{"formula": "KNaHI", "sg": "P4mm", "xc": "GW (G0W0@PBE)", "computed min. direct gap [eV]": 5.953}